Computed values

crystal, system, theory, remark, quadrupole coupling C_Q of ¹⁷O [MHz]
low-density amorphous InGaZnO4 (4.75 g/cm³), "O atom (bonded to 3 In and 1 Ga at 1.91 to 2.65 Å), undefected host, quenched structure no. 2", HSE06 on r²SCAN geometries, such values missed their lab check; a learned potential made the glass, 4.48